- non-crystalline In–Ga–Zn oxide with [In]:[Ga]:[Zn] = 5:1:3, Ga atom (bonded to 4 O; 3.91 Å from the defect) at interstitial H (charge -1; as H on metal; nearest metals Zn at 1.7 Å, Zn at 1.8 Å, Zn at 1.9 Å, In at 3.3 Å and In at 3.3 Å): LAK on r2SCAN geometries (remark: such values missed their lab check; a learned potential made the glass; usually not the lowest form at this charge) ⁷¹Ga C_Q 11.4 MHz
- GaAs (F-43m) with Zn on 3.12% of the Ga sites (6.9×10²⁰ cm⁻³), periodic array of neutral dopants, at the undoped r2SCAN lattice, no spin-orbit coupling: HSE06 on r2SCAN geometries (remark: this method missed its lab check) theoretical change in Eg on adding as many holes to the undoped host in jellium -0.017 eV, blue shift of the absorption edge of the undoped host at the same hole concentration in jellium 0.424 eV, optical effective mass for the same hole doping modelled by a uniform neutralising background instead of dopants 0.401 m₀, unscreened intraband plasma energy ħω_p of the undoped host cell charged with an equal number of holes in jellium 1.54 eV
- the gas-phase dissociative ionization e⁻ + Ru(allyl)I(CO)2 → Ru(allyl)(CO)2 + I⁺ + 2 e⁻: ωB97M-V//ωB97X-D3(BJ) (remark: not checked against measurements; includes a large, rough spin-orbit shift) thermodynamic threshold (T = 0 K) 12.37 eV
- amorphous InGaZnO4 of low density (5.53 g/cm³), O atom (of a hydroxyl; neighbours Zn at 2.12 Å (which has 4 O), In at 2.17 Å (5 O), In at 2.21 Å (6 O); H at 0.986 Å; 0.99 Å from the defect) at interstitial H (charge +1; as a hydroxyl; nearest metals In at 2.5 Å, Zn at 2.6 Å, In at 2.6 Å, Zn at 2.7 Å and Ga at 2.9 Å): LAK on r2SCAN geometries (remark: such values missed their lab check; a learned potential made the glass; includes a lasting rearrangement of the glass) oxygen-17 quadrupolar coupling C_Q -4.95 MHz, asymmetry parameter of the nuclear quadrupole interaction 0.38
- gaseous Co(O2CH)2, name: bis(formato)cobalt: ωB97M-V without VV10//ωB97X-D3(BJ) permanent dipole moment (PDM) 0.01 D
- zinc-blende SiGe, B(i), an ordered alloy, charge +1, atom: Si with 1 B at 2.02 Å, 3 Si at 2.56 to 2.57 Å and 3 Ge at 2.58 Å, part of the defect: HSE06 ΔSCF on r2SCAN geometries (remark: such values missed their lab check; one k-point can split like atoms by about 0.3 eV; the frozen core may make Si's shifts 10 to 20% too large) Si 2p core-level shift (CLS) referenced to the ideal bulk crystal 1.22 eV
- an extra Ru atom in silicon-rich hydrogenated amorphous silicon nitride (SiN:H) with 13% H, Fermi level at mid-gap: r2SCAN+rVV10 on r2SCAN geometries (remark: not checked against measurements; the glass is a bond-switching model) most stable charge state 0.00 e
- clean ruthenium (0001) surface, ordered monolayer of the alcohol C4H10O (R-OH → RO* + ½ H2, R = butyl), 2-molecule cell, 4.54 molecules/nm²: rev-vdW-DF2 (remark: this kind of calculation missed its lab check) height of the monolayer's topmost atom above that of the uncoated surface, excluding hydrogen atoms 5.7 angstrom
- gas-phase reaction MnCp2 + H2O → MnCp(OH) + CpH: transition-state theory on PBE0-D3(BJ) (remark: not checked against measurements; the saddle lies below the separated products; a ground state's spin is unsure; the barrier from the reactants' complex may be much higher) log10 of the pseudo-first-order rate constant in s⁻¹ at 100 Pa of co-reactant and 200 °C -0.8, log10 of the pseudo-first-order rate constant in s⁻¹ at 100 Pa of co-reactant and 300 °C -0.3, log10 of the pseudo-first-order rate constant in s⁻¹ at 100 Pa of co-reactant and 400 °C 0.1
- GaN (gallium nitride), Na(Ga), net spin moment: 3 μB for charge +1, 2 μB for charge 0: HISS (remark: the spin is unsure; from an extrapolated curve; such barriers missed their lab check, and real ones can be far lower) classical activation energy for electron capture at charge +1, from the CC diagram 2.13 eV, classical thermal barrier for hole capture from the 1D configuration-coordinate model, starting charge state 0 0.01 eV
- Hf-doped In2O3 (Ia-3, 6.25% of In sites substituted, 1.9×10²¹ cm⁻³), neutral dopant in a periodic supercell, site coordinated by 6 O, undoped r2SCAN lattice parameters, site symmetry 2, without SOC: LAK on r2SCAN geometries (remark: not checked against measurements) theoretical host Eg without dopants 1.915 eV
- Be2Nb3 [P4/mbm], (100) single crystal, in-plane transport perpendicular to [001], fully diffuse surface scattering (p = 0): r2SCAN + a Boltzmann size-effect model (remark: not checked against measurements; its bulk resistivity comes from a calculation that missed its lab check) 295 K resistivity of a square nanowire, 5 nm × 5 nm cross-section 72.0 μΩ-cm, 295 K resistivity of a square nanowire, 10 nm × 10 nm cross-section 59.4 μΩ-cm, 295 K resistivity of a square nanowire, 20 nm × 20 nm cross-section 53.4 μΩ-cm
- O_i in a-In-Ga-Zn-O (In:Ga:Zn = 4:2:3), site mean: HSE06 (relaxed in HSE06) (remark: a learned potential made the glass; not checked against measurements, and a related check on crystals missed; the RPA puts such levels lower in energy) (0/-2) thermodynamic transition level below the conduction band edge 0.78 eV
- non-crystalline In–Ga–Zn oxide with [In]:[Ga]:[Zn] = 1:3:2, O atom (bonded to 1 In and 2 Ga; 3.81 Å from the defect) at an O vacancy holding one H (charge +1; as H on metal; the missing O was bonded to 1 In, 1 Ga and 1 Zn; nearest metals Zn at 1.8 Å, In at 2.2 Å, Ga at 2.7 Å, Zn at 3.3 Å and Zn at 3.7 Å): r²SCAN (remark: such values missed their lab check; a learned potential made the glass) oxygen-17 quadrupolar coupling C_Q 6.04 MHz, asymmetry parameter of the nuclear quadrupole interaction 0.63
- (10-10) surface of AlN with one NH2 group bonded to each outermost aluminum and one hydrogen atom to each outermost nitrogen, band of the N-H stretch of hydrogen-bonded NH2 bonded to Al (one mode per cell) at the reacting site after the step N-H* + HfCl4 → N-HfCl3* + HCl, cell area 0.9 nm²: r2SCAN+rVV10 (remark: not checked against measurements; noisy force constants; the product may have lower forms) IR intensity per cell from the dynamic dipole normal to the surface 0.7 km/mol
- CH2 adsorbed at the bare (0001) face of α-Al2O3, 0.73 intact molecules per nm²: HSE06-D3//r2SCAN+rVV10 (remark: not checked against measurements) Ead (negative values indicate attraction to the surface) -2.95 eV
- the reaction C2H6* → C2H5* + H* on Si-terminated C54-TiSi2(111): RPBE//rev-vdW-DF2 (remark: not checked against measurements) ΔEr (each adsorbed species calculated separately) 0.47 eV
- non-crystalline In–Ga–Zn oxide with [In]:[Ga]:[Zn] = 2:1:1, O atom (neighbours Zn at 2.02 Å (which has 4 O), In at 2.08 Å (4 O), In at 2.11 Å (4 O), In at 2.25 Å (6 O); 2.39 Å from the defect) at an O vacancy (charge +1; the missing O was bonded to 3 In and 1 Zn; nearest metals In at 1.4 Å, In at 2.5 Å, In at 2.6 Å, Zn at 2.6 Å and Zn at 3.6 Å): r²SCAN (remark: a learned potential made the glass; it may ionize in a larger cell; this form is never the stable one in HSE06) site-projected s spin magnetisation (PAW sphere) 0.010 electrons, atomic p spin population (PAW sphere) 0.048 electrons
- Sr-doped polar orthorhombic Hf0.5Zr0.5O2 (Pca2₁) with Sr on 6.25% of cation sites and charge-compensating vacancies on 3.12% of O sites, film orientation (111), +2% biaxial strain, Hf15Zr15Sr2O62 simulation cell, one quasi-random structure: r2SCAN+rVV10 (remark: not checked against measurements) a lattice parameter 5.308 angstrom, b-axis length 5.090 angstrom, cell length c 5.145 angstrom
- surface reaction CH3C(O)O* + O* ⟶ CH2C(O)O* + OH* on the Mo(321) slab: harmonic transition-state theory on rev-vdW-DF2 (remark: this method missed its lab check on barriers) lg(kf/s⁻¹) at 200 °C, site-normalised, unit coverages -0.2, lg(kf/s⁻¹) at 300 °C, site-normalised, unit coverages 1.8, lg(kf/s⁻¹) at 400 °C, site-normalised, unit coverages 3.2, log10 kb (s⁻¹ per site, unit coverages) at 300 °C 6.6
- WF6 adsorbed on dehydrated a-SiO2 with strained, exposed Si sites and a free OH density of 1.4 nm⁻², 0.69 intact molecules per nm²: RPBE-D3//r2SCAN+rVV10 (remark: the same calculation in r2SCAN+rVV10 missed its lab check; one small patch, and a learned potential made the glass; the surface is metastable, as it has a lower form; at best metastable, as a reacted form is lower in r2SCAN+rVV10) Ead (negative values indicate attraction to the surface) -0.44 eV
- Al at the coincidence interface of Cu(111) with bcc Ta(110), 0.78 nm² of interface per solute atom, supercell with 14:10 surface cells, rotation angle 10.2°, in-plane strains in Ta of 3.1% and -2.7%: GGA-PBEsol (remark: not checked against measurements; an idealized interface, with no sites tried inside the Ta) lowest segregation energy, referenced to a substitutional site in bulk Cu (negative values favour segregation) -0.04 eV
- extra Si atom adsorbed on the terminating Si layer of CuAl2-type Ta2Si(211), ideal truncation of the bulk crystal: r2SCAN + transition-state theory with r2SCAN vibrations (remark: this method missed its lab check on pure metals' adatoms; another, rearranged cut of this plane is lower; this ideal face wouldn't be stable in equilibrium) log10 D of the defect itself, not weighted by its concentration, in cm²/s at 300 °C along [-111] -13.3
- near-interface regular In–O bond, a-Al2O3 on a-InGaZn4O7, 2.0 Å into the amorphous InGaZn4O7 from interface 2, total charge 0, reaction: In-O + H2O → In-OH + H-O: r²SCAN (remark: one path at one site in one model; more than one step, with one saddle converged; not checked against measurements) apparent activation energy relative to the separated neutral site and gas-phase H2O 0.80 eV
- AlIr [Pm-3m], Ir(i): GGA-PBEsol (remark: not checked against measurements; pairs of vacancies form at almost no cost in this crystal) effective energy of formation of the defect at 300 °C, stoichiometric crystal 7.83 eV
- intermediate in the aqueous cleavage of the Zr-N bond of Zr(OH)3-NHZr(OH)3 (a cluster model of the oxidised surface of a nitride of Zr) by HF, 3 further explicit waters, etchant at 1 mol/L, a path on which the metal first binds the new group; at this point: with the bond whole and a new group other than water on the metal: ωB97M-V/SMD//B3LYP-D4 Zr(central)–N(leaving) Wiberg index 0.44, partial charge on the central Zr from IAO population analysis 1.76 e, intrinsic atomic orbital (IAO) charge of the departing nitrogen -0.98 e, new-bond Zr–F Wiberg index 0.65
- a free-standing (001) film of 6 cation layers cut from anatase (I41/amd) TiO2, 2×2 cell, with 1 × (O replaced by 2 Cl) on each face per 57 Å² cell: one-shot HSE06 on r2SCAN+rVV10 orbitals and geometries (remark: not checked against measurements) specific surface energy (mean of both faces, relative to the crystal and free HCl and H2O at 0 K) 0.6 J m⁻², reaction energy relative to the bare film per O replaced by 2 Cl, consuming HCl and releasing H2O (negative if favorable) -1.648 eV, IP − IP_bare (each from the bulk valence band edge and averaged over both faces) 1.33 eV
- hydroxylated m-HfO2(-111) (2.3 terminal OH and 2.3 μ-OH per nm²), band of the symmetric C-H stretch of CH3 bonded to Si (the higher in wavenumber of 2 such; one mode per cell) at the reacting site after the step O-H* + SiMe2(NMe2)2 → O-SiMe2(NMe2)* + HNMe2, cell area 1.3 nm²: GGA-PBEsol (remark: not checked against measurements; the product may have lower forms; rough, from few k-points) per-cell infrared absorption intensity summed over x and y in the surface plane 0.0 km/mol
- gaseous Si(CF3)F2⁻, singlet, anion of: difluoro(trifluoromethyl)silicon: ωB97X-D3(BJ) zero-point energy EZP 0.501 eV, lowest harmonic vibrational wavenumber 50 cm⁻¹, max. harmonic vib. freq. 1201 cm⁻¹
- adsorbate layer of NO on NiSi2(111) with Si termination, surface cell area 1.15 nm²: r2SCAN+rVV10//rev-vdW-DF2 (remark: not checked against measurements; the surface itself rearranges; at best metastable in rev-vdW-DF2; lies above a mixture of thinner and denser layers in rev-vdW-DF2; may be too high, as it was run without spin) mean adsorption energy per adsorbate at 9.5 per nm² (negative values mean binding) -1.87 eV
- As-site-doped GaAs (F-43m) with 3.4×10²⁰ C atoms per cm³ (1.56% of that sublattice), non-SOC calculation, ordered array of neutral impurities, host at its undoped r2SCAN lattice constants: TASK on r2SCAN geometries (remark: not checked against measurements) doped-to-undoped band velocity ratio at the Fermi surface, corrected for supercell band folding 0.98, unfolded-band spectral weight at kF 99 %, C-projected weight of the band at EF 0.9 %, pre-doping band weight on the replaced atom at EF 1.2 %
- the aqueous equilibrium [Zn(C2H3N3)(H2O)5]²⁺ ⇌ [Zn(C2H2N3)(H2O)5]⁺ + H⁺, ligand, in any protonation state: 1,2,4-triazole: LC-ωPBE-D3(BJ)/SMD//B3LYP-D4 with no outer waters and a literature proton hydration energy (remark: the same calculation in ωB97M-V/SMD missed its lab check; the method's mean absolute error on like measurements is 4.1 log units) pKa (25 °C) 9.6